(311) twin in C54-TiSi2, with c the longest axis and a the shortest
functional: r2SCAN + Landauer transport
remark: this method missed its lab check on pure metals' clean boundaries
resistance-area product: 1.80 fΩ m²
⟨R⟩, average electron reflection probability: 54.5 %
ballistic Landauer conductance per unit area: 0.3020 ×10¹⁵ S/m²

Σ3 (110) twist grain boundary in fcc Ir
functional: LAK + Landauer transport
remark: the same calculation in r2SCAN missed its lab check
resistance-area product: 0.640 fΩ m²
⟨R⟩, average electron reflection probability: 55.9 %
ballistic Landauer conductance per unit area: 0.8734 ×10¹⁵ S/m²

Σ97 (940)[001] symmetric tilt grain boundary in fcc Al
functional: PBEsol + Landauer transport
remark: the same calculation in r2SCAN missed its lab check
resistance-area product: 0.367 fΩ m²
⟨R⟩, average electron reflection probability: 35.5 %
ballistic Landauer conductance per unit area: 0.9672 ×10¹⁵ S/m²

symmetric tilt grain boundary (104)[010] of C11b-type WSi2
functional: r2SCAN + Landauer transport
remark: this method missed its lab check on pure metals' clean boundaries; sensitive to the cell, as the crystal has few channels; may not be converged
resistance-area product: 10.4 fΩ m²
⟨R⟩, average electron reflection probability: 61.7 %
ballistic Landauer conductance per unit area: 0.05958 ×10¹⁵ S/m²

the asymmetric 26.5° grain boundary (7 -12 4)/(-13 -6 2) (Σ19) in L12 Al3Sc
functional: PBEsol + Landauer transport
remark: the same calculation in r2SCAN missed its lab check on pure metals' clean boundaries; a lower structure may exist; may depend on the cell's size
resistance-area product: 1.77 fΩ m²
mean electron reflection probability for incidence from the (7 -12 4) grain: 49.9 %
mean electron reflection probability for incidence from the (-13 -6 2) grain: 50.8 %
ballistic Landauer conductance per unit area: 0.2846 ×10¹⁵ S/m²

RuAl(110)/B/RuAl(110) sandwich (CsCl-type RuAl, 7.9 B atoms per nm²), sequence from the lowest layer up, close-packed atomic rows parallel to each other
functional: PBEsol + Landauer transport
remark: the same calculation in r2SCAN missed its lab check on sharp joins of pure metals; an idealized interface
resistance-area product: 1.24 fΩ m²
⟨R⟩, average electron reflection probability: 62.8 %
ballistic Landauer conductance per unit area: 0.5072 ×10¹⁵ S/m²

Σ25 (430)[001] symmetric tilt grain boundary in bcc W
functional: PBEsol+SOC + Landauer transport
remark: the same calculation in r2SCAN missed its lab check
resistance-area product: 1.09 fΩ m²
⟨R⟩, average electron reflection probability: 45.4 %
ballistic Landauer conductance per unit area: 0.4180 ×10¹⁵ S/m²

Σ31 (51-60)[0001] symmetric tilt grain boundary in hcp Ru
functional: LAK + Landauer transport
remark: the same calculation in r2SCAN missed its lab check; a lower structure may exist
resistance-area product: 0.685 fΩ m²
⟨R⟩, average electron reflection probability: 49.7 %
ballistic Landauer conductance per unit area: 0.7256 ×10¹⁵ S/m²

bcc W(110) / δ-Ni2Si(010) junction, sequence from the lowest layer up, 9:2 near-coincidence of surface cells, strains within 2.1%, 6° rotation between one crystal's close-packed rows and the next's
functional: r2SCAN + Landauer transport
remark: this method missed its lab check on sharp joins of pure metals; an idealized interface
resistance-area product: 2.48 fΩ m²
average electron reflection coefficient, incident from the bottom W: 66.6 %
mean reflection probability, electrons incident from upper Ni2Si: 63.2 %
ballistic Landauer conductance per unit area: 0.2612 ×10¹⁵ S/m²

the Σ25 (430)[001] symmetric tilt grain boundary in fluorite NiSi2
functional: LAK + Landauer transport
remark: the same calculation in r2SCAN missed its lab check on pure metals' clean boundaries; the boundary changed form in its last relaxation
resistance-area product: 3.08 fΩ m²
⟨R⟩, average electron reflection probability: 61.7 %
ballistic Landauer conductance per unit area: 0.2000 ×10¹⁵ S/m²

asymmetric 43.1° grain boundary (3 -15 5)/(13 -9 3) (Σ37) in CsCl-type NiAl
functional: r2SCAN + Landauer transport
remark: this method missed its lab check on pure metals' clean boundaries
resistance-area product: 0.945 fΩ m²
mean electron reflection probability for incidence from the (3 -15 5) grain: 48.4 %
mean electron reflection probability for incidence from the (13 -9 3) grain: 50.0 %
ballistic Landauer conductance per unit area: 0.5208 ×10¹⁵ S/m²

the Σ9 (110) twist grain boundary in fcc Cu
functional: LAK + Landauer transport
remark: the same calculation in r2SCAN missed its lab check
resistance-area product: 0.245 fΩ m²
⟨R⟩, average electron reflection probability: 22.3 %
ballistic Landauer conductance per unit area: 0.9096 ×10¹⁵ S/m²

Σ21 (4-21)[11-2] symmetric tilt grain boundary in bcc Mo
functional: LAK + Landauer transport
remark: the same calculation in r2SCAN missed its lab check
resistance-area product: 1.01 fΩ m²
⟨R⟩, average electron reflection probability: 54.1 %
ballistic Landauer conductance per unit area: 0.5343 ×10¹⁵ S/m²

Σ43 (335)[1-10] symmetric tilt grain boundary in rock-salt TiN
functional: LAK + Landauer transport
remark: the same calculation in r2SCAN missed its lab check on pure metals' clean boundaries
resistance-area product: 1.23 fΩ m²
⟨R⟩, average electron reflection probability: 61.6 %
ballistic Landauer conductance per unit area: 0.5007 ×10¹⁵ S/m²

the (31-42) twin boundary in hcp Hf
functional: LAK + Landauer transport
remark: the same calculation in r2SCAN missed its lab check; may depend on the cell's size
resistance-area product: 3.32 fΩ m²
⟨R⟩, average electron reflection probability: 62.8 %
ballistic Landauer conductance per unit area: 0.1891 ×10¹⁵ S/m²

fcc Rh(111)/Si/fcc Rh(111) junction with 3.6 Si atoms per nm², from bottom to top, no twist between close-packed directions, aligned leads
functional: r2SCAN + Landauer transport
remark: this method missed its lab check on sharp joins of pure metals; an idealized interface; it has moments that may be an artifact; a lower structure may exist
resistance-area product: 0.239 fΩ m²
⟨R⟩, average electron reflection probability: 34.2 %
ballistic Landauer conductance per unit area: 1.430 ×10¹⁵ S/m²

the asymmetric 83° grain boundary (-7 -3 2)/(1 -3 2) in θ-CuAl2
functional: r2SCAN + Landauer transport
remark: this method missed its lab check on pure metals' clean boundaries; a form of nearly equal energy has another resistance
resistance-area product: 0.756 fΩ m²
mean electron reflection probability for incidence from the (-7 -3 2) grain: 41.0 %
mean electron reflection probability for incidence from the (1 -3 2) grain: 42.2 %
ballistic Landauer conductance per unit area: 0.5503 ×10¹⁵ S/m²